DFT results

At the r²SCAN level, the (100) facet of cubic Ni2AlO4 (space group Fd-3m) (half a layer of Al termination above Ni2O4) shows an outer atoms move out from slab middle (Al) of -1.27 Å.
According to HSE, the (100) surface of Er(OH)2Cl (space group P21/m) (ending in O over H, from the bulk band edges) (remark: 4f levels left out) has an electron affinity of 1.78 eV.
According to r2SCAN with HSE06 band edges, a substitutional Te impurity at the Bi site (TeBi) in monoclinic Y3BiO3 (space group C2/m) has a zero phonon line (hole capture at charge 0) of 0.55 eV, a relaxation energy (hole capture at charge 0) of 0.17 eV, an emission peak if radiative (hole capture at charge 0) of 0.38 eV and an emission width at 300 K (hole capture at charge 0) of 0.22 eV.
At the DD-RSH-CAM level, C vacancy in CsSeCN (space group Pnma) shows a transition level above valence band (+2/+1) of 0.30 eV, a transition level below conduction band (+2/+1) of 6.28 eV, a transition level above valence band (+1/0) of 1.46 eV, a transition level below conduction band (+1/0) of 5.12 eV, a transition level above valence band (0/-1) of 4.23 eV and a transition level below conduction band (0/-1) of 2.35 eV.
At the HSE level, the (100) facet of cubic Bi13O20 (space group I23) (2 O termination above 4 Bi, from the bulk band edges) shows an electron affinity of 3.85 eV.
According to HSE, the (001) facet of orthorhombic K3NbS4 (space group Pnma) (S termination above 2 K, from the bulk band edges) has an ionization energy of 5.13 eV.
At the r2SCAN+rVV10 level, the (100) facet of triclinic C5H5CoN5O3 (space group P-1) (half a layer of H termination above half a layer of N, C, H, C, half a layer of C, H, C, N, O, C, half a layer of N, half a layer of H and N) shows a surface energy of 0.40 J/m².
According to HSE, a substitutional Sr impurity at the La site neighboring a substitutional Sr impurity at the La site (SrLa–SrLa) in rhombohedral perovskite lanthanum aluminate has a net spin moment (charge 0) of 0 μB and a net spin moment (charge -2) of 0 μB.
At the r2SCAN with HSE06 band edges level, H at an interstitial site (H_i) in marcasite iron disulfide shows a zero phonon line (hole capture at charge -1) of 1.18 eV, a relaxation energy (hole capture at charge -1) of 0.12 eV, an emission peak if radiative (hole capture at charge -1) of 1.07 eV and an emission width at 300 K (hole capture at charge -1) of 0.20 eV.
At the HSE level, the (10-11) surface of BaCa2P2 (space group P-3m1) (ending in Ca over P, from the bulk band edges) shows an electron affinity of 1.49 eV.
At the r2SCAN+rVV10 level, the (110) facet of monoclinic Pd(SO4)2 (space group C2/m) (O termination above O and S, from the bulk band edges) shows an electron affinity of 7.21 eV.
At the HSE level, the (001) facet of double perovskite strontium yttrium tantalate (O termination above 2 Sr, from the bulk band edges) shows an electron affinity of -0.26 eV.
According to DD-RSH-CAM, a vacancy on the P sublattice (VP) in monoclinic Ca5P8 (space group C2/m) (site 4i at 0.45 0 0.34) has a transition level above valence band (+1/0) of 1.95 eV and a transition level below conduction band (+1/0) of 0.03 eV.
At the r2SCAN+rVV10 with HSE06 band edges level, a substitutional Zr impurity at the Y site (ZrY) in Y2MgSe4 spinel (remark: further charges may be stable) shows an emission width at 300 K (hole capture at charge 0) of 0.31 eV.
At the r2SCAN+rVV10 with HSE06 band edges level, antisite Mo on the W sublattice (MoW) in hexagonal ordered W0.875Mo0.125Se2 (space group P-6m2) (site 3j at 0.5 0.5 0, in the growth that favours it most) shows a formation energy with Fermi level in mid gap of -0.02 eV.
According to r²SCAN, the (100) facet of tetragonal LaY4In5 (space group P4/mmm) (LaY4 termination above 5 In) has a work function of 3.28 eV.